Computed values

formula	space group	theory	result
monoclinic Ca<sub>8</sub>Pd<sub>2</sub>Sb	#12	r2SCAN	Ca 3d partial density of states at the Fermi level per eV per Ca atom 0.46; Pd 4d partial density of states at the Fermi level per eV per Pd atom 0.074; Sb 5s partial density of states at the Fermi level per eV per Sb atom 0.016; Sb 5p partial density of states at the Fermi level per eV per Sb atom 0.17
V3Sb(PO4)6	P1	r2SCAN	spin contribution to the total magnetic moment with SOC 2.00 μB per formula unit
orthorhombic dicobalt nitride	#58	r2SCAN	plasmonic FOM (−Re ε/Im ε) at 633 nm 0.17; opaque-surface solar absorptance α<sub>sol</sub> 39 %; daylight transmittance of a 10 nm film 19 %; bandwidth of hyperbolic dispersion 0.00 eV; average interband ε₂ between 800 and 2500 nm 53
monoclinic LiFeSi<sub>2</sub>O<sub>6</sub>	#14	r²SCAN+U	maximum integrated spin magnetization within an atomic sphere 3.98 Bohr magnetons; stabilization energy of the best altermagnetic state over the best competing magnetic state -3.6 meV per magnetic atom
tetragonal Zr<sub>2</sub>NbGe<sub>2</sub>	#127	r2SCAN	Zr 4d partial density of states at the Fermi level per eV per Zr atom 0.44; Nb 4d partial density of states at the Fermi level per eV per Nb atom 0.74; Ge 4s partial density of states at the Fermi level per eV per Ge atom 0.005; Ge 4p partial density of states at the Fermi level per eV per Ge atom 0.064
zinc rhodium oxide spinel	-	r²SCAN shifted to the HSE06 gap	direct optical absorption onset E<sub>onset</sub> at 10 μm⁻¹ 3.16 eV; α<sub>dir</sub>(589 nm) 0.00 per μm; theoretical maximum power conversion efficiency of a 0.5 μm thick solar cell from direct absorption 4.4 %
triclinic C<sub>15</sub>H<sub>12</sub>O<sub>2</sub>S	#2	r²SCAN+rVV10	B/G ratio 2.35; longitudinal elastic wave velocity (v<sub>l</sub>) 3.64 km s⁻¹; transverse wave speed c<sub>T</sub> 1.90 km s⁻¹; mean acoustic wave velocity 2.12 km s⁻¹; Debye temperature (Θ<sub>D</sub>) 297 K; κ<sub>min</sub> 0.91 W/m·K
monoclinic Y<sub>4</sub>SbAs<sub>2</sub>Se	#10	r²SCAN+rVV10	DOS at the Fermi level (SOC included) 0.22 per eV per atom
orthorhombic AgAu<sub>14</sub>Ge	#38	r2SCAN	ρλ product along the least favorable axis 14.2 ×10⁻¹⁶ Ω m²
orthorhombic Mn<sub>3</sub>Pd<sub>3</sub>Au<sub>2</sub>	#65	r2SCAN	magnetic moment on the gold atom 0.06 Bohr magnetons
orthorhombic Ag<sub>7</sub>Ga<sub>2</sub>Al<sub>2</sub>	#44	r2SCAN	main component V<sub>zz</sub> of the EFG tensor at Ga 4.37 ×10²¹ V/m²; (V<sub>xx</sub> − V<sub>yy</sub>)/V<sub>zz</sub> at the Ga site 0.86; Ga quadrupolar coupling magnitude 18.1 MHz; highest NQR transition frequency for Ga 10.1 MHz
tetragonal La<sub>2</sub>SeS	#123	HSE06	calculated energy band gap 0.00 eV